{"compound": "Pd4GeSi", "space_group": "Pmc2_1", "method": "SevenNet-l3i5 (machine-learned potential)", "Hill shear modulus [GPa]": 24.32, "polycrystalline Young's modulus (Hill) [GPa]": 69.30, "VRH Poisson's ratio": 0.425, "polycrystalline longitudinal elastic wave velocity v_l [km/s]": 4.387, "speed of sound (shear waves, polycrystal) [km/s]": 1.584, "Debye temperature from elastic constants [K]": 217.1}
{"compound": "Ni2PdCoGe4", "space_group": "Pm", "method": "MACE-MPA-0 (machine-learned potential)", "softest optical mode frequency at q = 0 (negative if unstable) [cm-1]": 94.56}
{"compound": "InGaPSb", "space_group": "P3m1", "system": "on the lattice of InGaAsSb", "method": "PBEsol+D3(BJ)", "average DOS within approximately ±0.2 eV of the Fermi level [states/eV per atom]": 0.145}
{"compound": "HfZrP2Br2", "system": "sheet", "method": "HSE06@PBE", "remark": "doubtful", "VBM depth below vacuum [eV]": 7.06}
{"compound": "alpha-scandium", "system": "biaxial ε_∥ = +0.75%, (10-10) plane", "method": "rVV10", "average DOS within approximately ±0.2 eV of the Fermi level [states/eV per atom]": 2.077, "⟨v_F⟩ [10⁵ m/s]": 2.244}
{"compound": "TiSi2C3", "space_group": "P3m1", "system": "+3% [0001] uniaxial strain", "method": "DFT (PBE)", "V/N [Å³/atom]": 11.6}
{"compound": "t-tellurium", "system": "biaxial ε_∥ = +1.5%, (10-10) plane", "method": "PBE+D3(BJ)", "softest optical mode frequency at q = 0 (negative if unstable) [cm-1]": 76.56}
{"compound": "Ni2CoMn", "space_group": "Pmmm", "system": "+1.5% [010] uniaxial strain", "method": "MEAM (force field)", "strain energy per atom [meV atom⁻¹]": 1.068, "stress along the uniaxial loading direction (positive for tension) [GPa]": 2.046}
{"compound": "WTaC", "space_group": "P3m1", "system": "with the lattice vectors of TaNbC", "method": "DFT (PBEsol)", "⟨d_NN⟩ [Å]": 2.161, "average nearest-neighbor distance at the 3-coordinate W site [Å]": 2.144}
{"compound": "PdNiSi2", "space_group": "P21/m", "method": "DFT (PBE)", "V/N [Å³/atom]": 13.7}
{"compound": "1T-hafnium(IV) selenide", "system": "biaxial ε_∥ = +0.75%, (0001) plane", "method": "PBE+D3(BJ)", "remark": "without LO-TO splitting", "top zone-centre optical mode [cm-1]": 217}
{"compound": "GaAlO3", "space_group": "Cm", "system": "+1% biaxial strain in the (001) plane", "method": "DFT (PBE)", "V/N [Å³/atom]": 10.5}